decomposition of surface-bound CH2C to surface-bound CHC and hydrogen adatom on Mo(111)
functional: RPBE//rev-vdW-DF2
remark: not checked against measurements
reaction energy (each species adsorbed separately): -0.49 eV

cyclo[C(C(CH)(CH3))CHCHC(CH3)CHCH]_ad → cyclo[C(C(CH)(CH3))CHCHC(CH2)CHCH]_ad + H_ad on the (10-11) surface of Ru
functional: optB88-vdW//rev-vdW-DF2
remark: not checked against measurements
reaction energy (each species adsorbed separately): -0.38 eV